First-principles data

DFT-LDA gives Ga5InN6 [P3m1] a computed energy gap of 0.72 eV.